DFT results

Compound; Space group; Case; Functional; Remark; Result; measured
Cu2AlBSe4; I-4; -; OFR2; -; harmonic mean of the directional hole effective masses 0.441 mₑ; -
AlAs3Ga2; Cmc2_1; Cmc21-ordered, unlike-pair fraction 44%; r²SCAN; -; E − E(Cmc21 order, 33% unlike pairs) 0.591 meV per atom; -
MoN; P6_3/mmc; -; WC; doubtful: it includes the strain energy of another functional's geometry; ΔE_f -0.58 eV/atom; MoN (phase not stated): formation enthalpy -70 kJ/mol, or -0.363 eV/atom
Al6CoTi; P-6m2; at the lattice parameters of CoCuAl6; SCAN; -; density of electronic states g(E) within roughly 0.2 eV on either side of the Fermi level 0.366 states/eV per atom; -
C10H24Cu2N4O8; P-1; -; rVV10; "not the ground state; doubtful: two programs disagree under rVV10"; electron effective mass 5.08 mₑ; -
PdSiZr; Pnma; (001) plane strained biaxially by +3%; PBEsol; -; "E_strained − E_unstrained 27.43 meV per atom; mean in-plane stress σ_∥ (positive = tensile) 8.678 GPa"; -
Ba3F18GeSn2; R32; -; vdW-DF2; -; theoretical VBM–CBM gap 5.49 eV; -
Au3C6KN6Pd; P312; -; r²SCAN; doubtful; ΔE_f 0.26 eV/atom; -
CsRb2MnO4; I-42m; -; r²SCAN; -; ΔE_f -1.83 eV/atom; -
CdHg3STe3; Pmm2; -; LAK; doubtful: it includes the strain energy of another functional's geometry; ΔE_f -0.18 eV/atom; -
BrF3K4; Pmmm; -; PBEsol0; -; theoretical VBM–CBM gap 6.45 eV; -
AtBi3O4; P4/mmm; -; HSE06; -; "theoretical minimum direct band gap 1.871 eV; median of the optical transition energies 6.157 eV"; -
BiCl6Cr; C2; two-up, one-down spin sequence; HSE06; -; magnetic moment per atom 0.12 μ_B/atom; -
Se3Te5Zn8; P3m1; -; HSE06; -; theoretical minimum direct band gap 1.510 eV; -
Pt3ReSi4Y2; P-4m2; -; HISS; -; density of electronic states g(E) within roughly 0.2 eV on either side of the Fermi level 0.252 states/eV per atom; -
AlB2-type B2Cr; -; -; TM; -; magnetic moment per atom 0.50 μ_B/atom; -
BaCuFTe; P4/nmm; -; PBEsol; -; electron effective mass 0.33 mₑ; -
Mo2Re2S5Te3; P3m1; -; mBEEF; doubtful: it includes the strain energy of another functional's geometry; ΔE_f -0.27 eV/atom; -
Hg2Se3TeZn2; C2; -; PET-OMAD-S (machine-learned potential); -; lowest zone-center optical phonon frequency (negative if imaginary) 26.49 1/cm; -
AuSb3O6; P2/m; on the lattice of AuBi3O6; r2SCAN0; -; theoretical VBM–CBM gap 2.17 eV; -
CuGa2Zn; Cmcm; (010) plane strained biaxially by -1%; r²SCAN; -; "unit cell dimension a 3.781 Å; unit-cell parameter b 8.675 Å; lattice constant c 7.360 Å; ρ 7.384 g/cm3; nearest-neighbor distance averaged over all atoms 2.479 Å; shortest Cu–neighbor distance in the first coordination shell 2.467 Å"; -
Co4CuRhTi2; P4/mmm; -; r²SCAN; doubtful; "density of electronic states g(E) within roughly 0.4 eV on either side of the Fermi level 0.494 states/eV per atom; spin polarization near the Fermi level -73.71 %; max. atomic spin moment m_s 1.787 Bohr magnetons"; -
TaSe2; R-3m; -0.8% biaxial strain in the (0001) plane; LDA; -; "density of electronic states g(E) within roughly 0.2 eV on either side of the Fermi level 0.546 states/eV per atom; average band velocity magnitude at E_F 4.930 10⁵ m/s"; -
La2GaAl4Si; Amm2; -; HSE06; -; ΔE_f -0.56 eV/atom; -